We ran transition-state theory on r2SCAN+rVV10 on Ru/Ru(2 ML)/Pt(111) (single adatom, pseudomorphic film) (remark: not checked against measurements; the added element's arrangement is assumed) and found that its Γ_hop per path in the easiest direction at 25 °C is 360 s⁻¹, its Γ_hop per path in the easiest direction at 100 °C is 36000 s⁻¹, its Γ_hop per path in the easiest direction at 250 °C is 6.8e+06 s⁻¹ and its Γ_hop per path in the easiest direction at 400 °C is 1.2e+08 s⁻¹.
We ran DFT-r2SCAN on an H atom (of a hydroxyl; nearest O at 0.991 and 1.78 Å; its O has Zn at 2.00 Å (which has 3 O), Zn at 2.11 Å (4 O), Zn at 2.16 Å (5 O)) at interstitial H (charge -1; as a hydroxyl; nearest metals Zn at 2.3 Å, Zn at 2.6 Å, Zn at 2.6 Å, In at 2.7 Å and Ga at 3.0 Å) in amorphous mixed oxide of indium, gallium and zinc in the atomic proportions 5:1:3 (remark: such values missed their lab check, which had only other elements; a learned potential made the glass; it may ionize in a larger cell; metals trap two of the electrons, and in HSE06 such forms are almost never as stable as charge +1) and found that its ²H quadrupolar coupling constant (C_Q) is 0.221 MHz and its electric field gradient asymmetry parameter is 0.05.
We ran r2SCAN + Landauer transport on Mn at the Σ7 (111) twist grain boundary in fcc Cu (substitutional (Cu replaced), solute loading 0.86 atoms per nm²) (remark: this method missed its lab check on pure metals' clean boundaries; the solute changed the boundary's structure; the functionals differ widely on the added resistance; what a magnetic solute adds depends strongly on the functional; may not be converged) and found that its spin-up RA product is 0.207 fΩ m² and its RA of the spin-down channel alone is 0.250 fΩ m².
We ran ωB97X-D3(BJ) on the formation of IrH(CO)2 and SiHCl2OC(CH3)(CHC(CH3)(O)) from Ir(acac)(CO)2 and SiH2Cl2 via gas-phase ligand exchange (acac: acetylacetonate) and found that its activation entropy at 298 K and 1 bar relative to the separated reactants on the singlet surface is -172.8 J/(mol K) and its vibrational zero-point component of Δ‡H on the singlet PES referenced to the separated reactants is 1.7 kJ/mol.
When the reaction [C6H5S]* + HfCl4 → Cl* + [C6H5S]HfCl3 at a full inhibitor layer of benzenethiol (bound by PhSH + OH* → C6H5S* + H2O; 4.2 per nm²), less one molecule per cell, on non-crystalline HfO2 with 6.7 surface OH groups per square nanometer (supercell area of 1.19 nm²) is calculated with rev-vdW-DF2//r2SCAN+rVV10 (remark: not checked against measurements; one patch of a glass that a learned potential made), the reaction energy to the fully separated products, referenced to the separated reactants is 0.11 eV.
When a freestanding (001)-oriented ZrO2 thin film 6 cation layers thick, cut from the ferroelectric orthorhombic Pca2_1 phase (c-axis polarization, 1×2 cell (53 Å²) containing 1 O vacancy and 2 Al in place of Zr, the dopants in the outermost cation plane on the P− side, with 2 OH⁻ adsorbed on P+ and 2 H⁺ on P−) is calculated with r2SCAN+rVV10 (remark: this method missed its lab check; includes a lasting rearrangement of the host; the doped film is only metastable with the dopants in the middle), the segregation energy relative to the film center (negative = favorable) is -0.989 eV per Al.
When the gas-phase ion-pair formation e⁻ + Et2S2 → CH3CH2SS⁻ + C2H5⁺ + e⁻ (parent molecule: diethyl disulfide) is calculated with CCSD(T)//ωB97X-D3(BJ) (remark: not checked against measurements), the thermochemical reaction threshold ΔE(0 K) is 8.81 eV.
When the aqueous conversion of [Fe(C2H4O7P2)(H2O)4]²⁻ (octahedral, quintet, ligand bound by 2 phosphoryl O, protonated at alcohol O) to [Fe(C2H5O7P2)(OH)(H2O)]²⁻ (tetrahedral, quintet, ligand bound by 2 phosphoryl O, protonated at alcohol O and phosphoryl O) (balanced by liquid water; ligand, in any protonation state: 1-hydroxyethane-1,1-diphosphonate) is calculated with LC-ωPBE-D3(BJ)/SMD//B3LYP-D4 with no outer waters (remark: not checked against measurements), the change in standard Gibbs free energy at 25 °C is -7.9 kJ/mol.
When the gas-phase dissociation SbO(OH) → SbO + OH is calculated with ωB97M-V//ωB97X-D3(BJ) (remark: not checked against measurements), the dissociation energy at 0 K is 3.66 eV.
When ZrO2:Cd (Pca2₁, 3.12% cation-site substitution, 1.56% of O sites vacant for charge balance) (zero stress, one Zr31CdO63 special quasirandom structure (SQS)) is calculated with r2SCAN+rVV10 (remark: not checked against measurements), the Hill bulk modulus, B_H is 207 GPa and the Hill-averaged shear modulus is 102 GPa.
When a substitutional phosphorus impurity at the oxygen site (P_O) in corundum (Al2O3) (μ_tot(q = +2) = 1 μB, μ_tot(q = +1) = 0 μB, q = +1 in a metastable atomic configuration) is calculated with HISS (remark: one charge is never the lowest (negative U); such barriers missed their lab check, and real ones can be far lower), the non-radiative hole-capture barrier by Marcus theory, starting from charge state +1 is 0.51 eV.
When HCl/β-Si3N4(10-10) (3.0 molecules nm⁻² adsorbed on the clean surface) (cell area 1.32 nm²) is calculated with r2SCAN+rVV10 (remark: a rebuilt layer, which a real surface needn't reach), the mean atoms-in-molecules (AIM) charge by Bader partitioning for added Cl with Si coordination number 1 is -0.79 e and the mean Cl-Si bond length for added chlorine bonded to 1 Si is 2.051 Å.
When the reaction Rh(cod)(Cp)* → Rh(cyclo[CCHCHCHCH])(cod)* + H* on Rh(111) (cod: 1,5-cyclooctadiene) is calculated with r2SCAN+rVV10//rev-vdW-DF2 (remark: this method puts whole depositions too far uphill; the slab's lower magnetic state isn't used), the reaction energy with each species adsorbed separately is -2.09 eV.
We ran harmonic transition-state theory on RPBE//rev-vdW-DF2 on the formation of MoOCl2* and NH3* from MoO(NH3)Cl2* on the Mo/N-terminated (001) facet of β-phase Mo2N and found that its log10 of the forward rate constant in s⁻¹ at 200 °C is 4.6, its log10 of the forward rate constant in s⁻¹ at 300 °C is 5.9 and its log10 of the forward rate constant in s⁻¹ at 400 °C is 6.8.
We ran r2SCAN+rVV10 on initially bare (110)-oriented InP after a surface uptake of 2.0 × 10¹⁴ HCl/cm² (cell area 1.47 nm²) (remark: from a provisional projection) and found that its initial-state average ICOHP of the back bonds to P left unbroken, for surface In that gains 1 added Cl neighbors is -4.89 eV and its back-bond strength as mean ICOHP after modification, intact In–P bonds of surface In bonded to 1 added Cl is -4.37 eV.
We ran r2SCAN on r2SCAN+rVV10 geometries on a surface O atom (bonded to H, and to Ge of the adsorbate; accepting an H bond from O, donating an H bond to O; 1.4 Å above the adsorbate-free surface's top heavy atom) beside reacted GeF4 (split into F3GeHO (with OH from the slab, with no bond to the surface) and F (on Si)) on α-cristobalite SiO2(101) with 4.9 single silanols per nm² (coverage 0.61 per nm²) (remark: other products may be lower) and found that its ground-state Bader charge of O is -1.24 e and its Bader charge on core-ionised O, counting the hole's positive charge is -0.76 e.
When the chlorine–sulfur complex (Cl_i–S_Si) in Si (charge 0, spin 1/2, about Cs symmetry, nucleus: Si with 4 Si at 2.34 to 2.36 Å, 3.44 Å from the atom with the most spin, mean of 2 alike) is calculated with DFT-HSE06 (remark: the isotropic part lacks core polarization), the isotropic part of the ²⁹Si hyperfine tensor is -24.1 MHz and the silicon-29 dipolar hyperfine coupling constant (A∥ − A_iso)/2 is 1.12 MHz.
We ran DFT-HSE06 on P21/c monoclinic Hf0.5Zr0.5O2 with 6.25% Y and 6.25% Ga cation-site substitution and 3.12% compensating O-site vacancies (zero stress, one Hf14Zr14Y2Ga2O62 special quasirandom structure (SQS)) (remark: not checked against measurements) and found that its average ion-clamped dielectric constant ε_∞ is 4.26.
We ran DFT-r2SCAN on the vacancy–oxygen complex (V_Si–O_N) in sinoite (Si2N2O) (charge-state-specific ground-state geometry) (remark: not checked against measurements) and found that its (0/1+) level relative to the valence band maximum is 0.57 eV, its pressure coefficient of ε(+1/0) − E_V is 2 meV/GPa and its d(E_C − E_T)/dp, +1/0 level is 65 meV/GPa.
We ran DFT-r2SCAN on an In atom (with a share of the trapped electrons; neighbours O at 2.16, 2.18, 2.22 and 2.26 Å; nearest metal In at 2.80 Å; 3.87 Å from the defect) at interstitial H (charge -1; as a hydroxyl; nearest metals In at 2.6 Å, In at 2.7 Å, Zn at 2.8 Å, Ga at 2.8 Å and Zn at 3.2 Å) in amorphous mixed oxide of indium, gallium and zinc in the atomic proportions 2:1:1 (remark: such values missed their lab check, which had only other elements; a learned potential made the glass; it may ionize in a larger cell; metals trap two of the electrons, and in HSE06 such forms are almost never as stable as charge +1) and found that its ¹¹⁵In NMR quadrupolar coupling parameter C_Q is -284 MHz and its electric field gradient asymmetry parameter is 0.84.
We ran r2SCAN+rVV10 on Cl_Se defect in a free-standing 2H-WSe2 monolayer and found that its thermodynamically stable charge state with the Fermi level at mid-gap is 1 e.
When gaseous C2Cl4 (name: tetrachloroethylene) is calculated with ωB97X-D3(BJ), the bond distance d(C–Cl) is 1.708 Å and the d(C–C) is 1.334 Å.
When a Ga atom (with a share of the trapped electrons; neighbours O at 1.84, 1.85 and 1.89 Å; nearest metal Zn at 2.57 Å; 1.68 Å from the defect) at an O vacancy (charge 0; the missing O was bonded to 1 In, 1 Ga and 1 Zn; nearest metals Zn at 1.4 Å, Ga at 1.7 Å, In at 1.9 Å, Zn at 2.8 Å and Zn at 3.4 Å) in reduced-density amorphous InGaZnO4 (ρ = 5.53 g cm⁻³) is calculated with HSE06 on r2SCAN geometries (remark: such values missed their lab check; a learned potential made the glass), the gallium-71 quadrupolar coupling C_Q is 21.6 MHz and the electric field gradient asymmetry parameter is 0.28.
We ran RPBE on Ru substituting for Cu at the (101)[010] symmetric tilt grain boundary in θ-CuAl2 (one solute atom per 0.92 nm²) (remark: not checked against measurements; a lower structure of the clean boundary exists) and found that its Rice-Wang change in work of separation per solute atom, solute at its most stable site on either fracture surface (negative if embrittling) is 0.30 eV.
When La2Al2I [P63/mmc] (r2SCAN structure) is calculated with DFT-HSE06 (remark: without dispersion, so weakly bound layers or chains may lie too far apart), the (ρ₀λ)_a, constant mean free path is 22.0 ×10⁻¹⁶ Ω m², the ρλ along the c axis at constant λ is 159 ×10⁻¹⁶ Ω m² and the ρ×λ figure of merit (constant mean free path, from the isotropic average of the conductivity tensor) is 30.9 ×10⁻¹⁶ Ω m².
We ran ωB97X-D3(BJ) on gaseous CBrI2⁺ (singlet, cation of: bromodiiodomethyl radical) and found that its C Hirshfeld charge is -0.02 e, its Br Hirshfeld charge is 0.28 e and its Hirshfeld charge per I atom is 0.37 e.
We ran ωB97X-D3(BJ) on gaseous OsH2⁻ (quartet, anion of: osmium dihydride) and found that its central atom–ligand distance d(Os–H) is 1.763 Å and its H–Os–H valence angle is 179 degrees.
We ran optB88-vdW//rev-vdW-DF2 on Al(C2H5)2(EtCp) adsorbed on Al-terminated RuAl(100) (remark: the same calculation in rev-vdW-DF2 missed its lab check on binding energies) and found that its G_ads (harmonic), 10 Pa, 200 °C is -0.31 eV, its G_ads (harmonic), 10 Pa, 300 °C is 0.02 eV and its G_ads (harmonic), 10 Pa, 400 °C is 0.35 eV.
We ran LAK + Boltzmann transport with a constant mean free path on SrPtGe3 [#107] (r2SCAN-optimized geometry) (remark: the same calculation in r2SCAN missed its lab check) and found that its effective carrier density derived from the magnitude of the averaged Hall coefficient at 295 K is 3.34 ×10²² cm⁻³ and its Hall mobility per nanometre of carrier mean free path (T = 295 K) is 1.07 cm² V⁻¹ s⁻¹.
We ran r2SCAN-D4//ωB97X-D3(BJ) on RhCl⁺ formation from gas-phase RhCl2 (e⁻ + RhCl2 → RhCl⁺ + Cl + 2e⁻) (remark: not checked against measurements) and found that its thermochemical reaction threshold ΔE(0 K) is 12.25 eV.
When an isolated pair of neutral Sc and Y atoms (lowest electronic state found, spin-unrestricted) is calculated with scalar-relativistic MP2 (remark: unlike r2SCAN's), the difference between the numbers of majority- and minority-spin electrons at 0.8 Å is 0.00, the difference between the numbers of majority- and minority-spin electrons at 1.6 Å is 0.00 and the difference between the numbers of majority- and minority-spin electrons at 2.2 Å is 0.00.
We ran r2SCAN-D4//ωB97X-D3(BJ) on WF2⁻ formation through loss of neutral NH2 in DEA to gaseous WF2(NH2) (remark: not checked against measurements; a ground state's spin is unsure) and found that its thermochemical reaction threshold ΔE(0 K) is 3.07 eV.